According to rev-vdW-DF2, the band of the bend of CH bonded to two C and Zr (the 6th highest in wavenumber of 6 such; 3 modes per cell) at the reacting site after the step O-SiMe3* + ZrCp(NMe2)3 → O-Zr(C5H5)(NMe2)2* + SiMe3(NMe2) (earlier: SiMe3(NMe2) binds at O-H and loses NMe2 as HNMe2) on α-cristobalite SiO2(101) with 4.9 single silanols per nm² (1.6 nm² cell) (remark: not checked against measurements; the product may have lower forms) has an infrared intensity per cell for polarization perpendicular to the surface of 38 km/mol.